Calculated properties

When an O atom (bonded to 1 In and 2 Ga at 1.89 to 2.14 Å) in amorphous InGaZnO<sub>4</sub> generated with a cooling rate of 270 K/ps (defect-free, quenched sample 6) is calculated with r2SCAN meta-GGA (remark: such values missed their lab check; a learned potential made the glass), the C_Q (e²qQ/h) of ¹⁷O is 5.35 MHz and the quadrupolar asymmetry is 0.21.

We ran LAK on r2SCAN geometries on an O atom (bonded to 2 In and 2 Zn; to 2 In and 3 Zn without the defect; 3.06 Å from the defect) at interstitial H (charge -1; as a hydroxyl; nearest metals Zn at 2.6 Å, In at 2.6 Å, Zn at 3.0 Å, In at 3.0 Å and In at 3.2 Å) in a-In–Ga–Zn–O with cation ratio In:Ga:Zn = 5:1:3 (remark: such values missed their lab check; a learned potential made the glass; it may ionize in a larger cell; metals trap two of the electrons, and in HSE06 such forms are almost never as stable as charge +1; includes a lasting rearrangement of the glass) and found that its C_Q (e²qQ/h) of ¹⁷O is -1.62 MHz.

We ran r2SCAN meta-GGA on an O atom (bonded to 2 In and 2 Zn at 1.91 to 2.36 Å) in a-In–Ga–Zn–O with cation ratio In:Ga:Zn = 2:1:3 (defect-free, quenched sample 1) (remark: such values missed their lab check; a learned potential made the glass; the sign means little, as η is near 1) and found that its C_Q (e²qQ/h) of ¹⁷O is -1.95 MHz and its quadrupolar asymmetry is 0.90.

We ran r2SCAN meta-GGA on an O atom (bonded to 1 In, 1 Ga and 1 Zn; 3.11 Å from the defect) at an O vacancy holding one H (charge +1; as H on metal; the missing O was bonded to 1 In, 1 Ga and 2 Zn; nearest metals In at 2.0 Å, Zn at 2.3 Å, Zn at 2.4 Å, Ga at 2.7 Å and Zn at 3.5 Å) in a-In–Ga–Zn–O with cation ratio In:Ga:Zn = 1:1:2 (remark: such values missed their lab check; a learned potential made the glass; includes a lasting rearrangement of the glass) and found that its C_Q (e²qQ/h) of ¹⁷O is 4.27 MHz and its quadrupolar asymmetry is 0.14.

We ran HSE06 on r2SCAN geometries on an O atom (bonded to 1 In and 2 Ga at 1.83 to 2.11 Å) in a-In–Ga–Zn–O with cation ratio In:Ga:Zn = 1:4:1 (defect-free, quenched sample 2) (remark: such values missed their lab check; a learned potential made the glass) and found that its C_Q (e²qQ/h) of ¹⁷O is -4.72 MHz.

We ran r2SCAN meta-GGA on an O atom (bonded to 2 In and 1 Ga; 2.85 Å from the defect) at an O vacancy holding one H (charge +1; as H on metal; the missing O was bonded to 4 In; nearest metals In at 2.0 Å, In at 2.1 Å, In at 2.2 Å, In at 2.8 Å and In at 3.7 Å) in a-In–Ga–Zn–O with cation ratio In:Ga:Zn = 4:1:1 (remark: such values missed their lab check; a learned potential made the glass) and found that its C_Q (e²qQ/h) of ¹⁷O is 2.61 MHz and its quadrupolar asymmetry is 0.41.

We ran r2SCAN meta-GGA on an O atom (bonded to 1 In and 3 Zn at 1.93 to 2.25 Å) in amorphous InZnO_x (In/Zn = 1/1) (defect-free, quenched sample 3) (remark: such values missed their lab check; a learned potential made the glass) and found that its C_Q (e²qQ/h) of ¹⁷O is 2.57 MHz and its quadrupolar asymmetry is 0.13.

When an O atom (bonded to 1 In, 1 Ga and 1 Zn; 3.36 Å from the defect) at interstitial H (charge +1; as a hydroxyl; nearest metals In at 2.6 Å, Ga at 2.6 Å, In at 2.7 Å, Ga at 2.7 Å and Ga at 3.0 Å) in amorphous In-Ga-Zn oxide (In:Ga:Zn = 2:2:1) is calculated with LAK on r2SCAN geometries (remark: such values missed their lab check; a learned potential made the glass), the C_Q (e²qQ/h) of ¹⁷O is -3.21 MHz.